Computed values

Task: estimate the RPBE at r2SCAN's lattice result for B on Si's site next to a vacancy of Si in diamond cubic Si (space group Fd-3m) (charge +1, C3v symmetry, local vibrational mode: the only one, 2-fold degenerate).
Answer: ω_harm (64-site cell, 1 k-point) 690 cm⁻¹

Task: estimate the PBEsol result for the band of the bend of OH bonded to Hf and Si (one mode per cell) at the reacting site after the step O-H* + HfBr4 → O-HfBr3* + HBr on α-cristobalite SiO2(101) surface with 4.9 single silanol groups per nm² (1.6 nm² cell) (remark: such values missed their lab check in r2SCAN+rVV10; the product may have lower forms).
Answer: harmonic wavenumber 1161 cm⁻¹

Task: estimate the r2SCAN result for a nearest-neighbor Va_C–H_i pair in 4H-SiC (4H polytype, charge -1, C1 symmetry, local vibrational mode: the 2nd highest of 2, a bend or wag of H across its bonds to Si and Si).
Answer: harmonic wavenumber 1051 cm⁻¹ and harmonic vibrational frequency (96-site supercell) 1044 cm⁻¹

Q: What does RPBE at r2SCAN's lattice give for H_i in alpha-Al2O3 (space group R-3c, #167) (charge +1, C1 symmetry, local vibrational mode: the 2nd highest of 3, a bend or wag of H across its bond to O)?
A: The harmonic wavenumber is 1279 cm⁻¹.